According to r²SCAN, a (101̄0)-oriented surface of Ta₅Mo (No. 164) (15.9 Å thick film) has a γ_surf of 3.09 J m-2.
According to PET-MAD-S 1.6 (machine-learned potential), a (0001)-oriented surface of ruthenium (No. 166) (4.3 Å thick film) has a γ_surf of 2.54 J m-2.
According to HSE06, a (101̄1)-oriented surface of Cu₇Al₆ (No. 166) (4.1 Å thick film) (remark: doubtful: it includes the strain energy of another functional's geometry) has a γ_surf of 1.27 J m-2.
According to HSE06, a (112̄0)-oriented surface of MgLaPt₄Al₂ (No. 166) (6.4 Å thick film) (remark: doubtful: it includes the strain energy of another functional's geometry) has a γ_surf of 1.35 J m-2.